## Ni2PdCl6 (P-3m1)
HSE06 results
maximum on-site magnetic moment: 1.69 μB
net magnetization: 0.11 T
min(E_non-FM) − E_FM: 0.0 meV per magnetic atom

## monoclinic lead bismuth oxide PbBi3O8 (#5)
r2SCAN results
volume per atom: 14.1 Å3/atom

## hexagonal titanium antimonide Ti3Sb (#194)
PBE results
crystallographic density D_x: 6.19 g/cm³
E_compound − E_competing phases: 33 meV/atom
cohesive energy (E_coh): 4.98 eV per atom
DOS at E_F: 1.54 per eV per atom

## monoclinic potassium copper manganese fluoride KCuMnF6 (#10)
r2SCAN results
transport spin polarization for the optimal current direction: 0.0 %
maximal altermagnetic spin-splitting energy: 0.00 eV
average AM spin splitting: 0.000 eV

## monoclinic thallium scandium oxide Tl5ScO4 (#13)
r²SCAN+rVV10 results
volume per atom: 20.0 Å3/atom

## BeB2O3F2 (R3)
r2SCAN results
crystallographic density D_x: 2.93 g/cm³
E_compound − E_competing phases: 85 meV/atom
cohesive energy (E_coh): 6.13 eV per atom

## orthorhombic iron chromium oxide Fe2CrO6 (#24)
PBE results
crystallographic density D_x: 1.56 g/cm³
cohesive energy (E_coh): 5.07 eV per atom

## monoclinic NaCrP2Se6 (#5)
r²SCAN+rVV10 results
remark: the magnetic order is undecided
net spin moment: 0.30 μB per atom

## Na4TeO5 (I4)
DD-RSH-CAM with spin-orbit coupling results
calculated band gap: 5.99 eV

## rhombohedral H3B7O9 (#146)
PBE results
volume per atom: 27.6 Å3/atom

## orthorhombic cesium copper manganese sulfide Cs2CuMnS4 (#70)
PBE results
volume per atom: 30.1 Å3/atom

## cubic lithium vanadium oxide LiVO2 (#227)
r2SCAN results
calculated band gap: 0.35 eV

## monoclinic cerium molybdenum oxide CeMo2O7 (#11)
r²SCAN+U results
maximum on-site magnetic moment: 0.93 μB
net magnetization: 0.00 T
min(E_non-FM) − E_FM: -17.5 meV per magnetic atom

## tetragonal lithium lanthanum tantalum oxide LiLaTa2O7 (#119)
r2SCAN results
incompressibility: 79 GPa

## cubic intermetallic Mg7Ag (#229)
PBE results
crystallographic density D_x: 2.68 g/cm³
E_compound − E_competing phases: 58 meV/atom
cohesive energy (E_coh): 1.65 eV per atom
DOS at E_F: 0.40 per eV per atom

## monoclinic sodium yttrium mercury oxide NaYHg2O4 (#12)
r2SCAN results
calculated minimum direct band gap: 2.83 eV

## KMnO2 (I-42d)
HSE06 results
calculated band gap: 2.27 eV

## rhombohedral calcium titanium sulfide CaTiS2 (#166)
PBEsol results
crystallographic density D_x: 3.57 g/cm³
DOS at E_F: 0.61 per eV per atom

## hexagonal zirconium vanadium fluoride ZrVF6 (#194)
r²SCAN+U results
maximum on-site magnetic moment: 2.27 μB
net magnetization: 0.00 T
min(E_non-FM) − E_FM: -3 meV per magnetic atom

## CuAlTe2 (I-42d)
r²SCAN+rVV10 results
calculated minimum direct band gap: 1.70 eV
experimental value: band gap = 2.06 eV (approximate)

## rhombohedral yttrium bismuth arsenide Y2BiAs (#166)
r2SCAN results
net spin moment: 0.00 μB per atom

## cubic tantalum iridium silicide TaIrSi (#216), compare: structure
RPBE against the same structure results
ΔE (RPBE) relative to the lower-lying structure in the trial report: 69 meV/atom

## RbNaTiO3 (Cmcm)
r2SCAN results
net spin moment: 0.00 μB per atom

## orthorhombic sodium aluminum carbide NaAlC (#62)
HSE06 results
calculated minimum direct band gap: 3.19 eV
crystallographic density D_x: 2.91 g/cm³